Simulation summary

In₃NAs₂ (P3m1), +2% (10-10) biaxial strain by HSE06 → theoretical band gap 0.00 eV